RhRuHf6 in #139 by PET-OMat-S (machine-learned potential) (remark: without LO-TO splitting) → highest zone-center phonon frequency 154 cm-1